[HSE06] tetragonal CoPtNi2Si4 in I4mm, No. 107, I4mm configuration, 20% heteroatomic pairs (remark: doubtful: it includes the strain energy of another functional's geometry): total energy minus that of the I4mm configuration in which 100% of pairs are unlike = 2.057 meV per atom